Calculated properties

## Y2Zn2TaN5 (P21/m)
r²SCAN+rVV10 results
mean atomic volume: 13.4 Å³/atom

## SrCr2O4 (Pnma)
r²SCAN+U results
density: 5.53 g/cc
ΔE vs. competing phases: 41 meV/atom

## orthorhombic BaMgS2 (Pnma)
r²SCAN+rVV10 results
mean atomic volume: 24.8 Å³/atom

## VW2O6 (P42/mnm)
r²SCAN+U results
mean atomic volume: 11.1 Å³/atom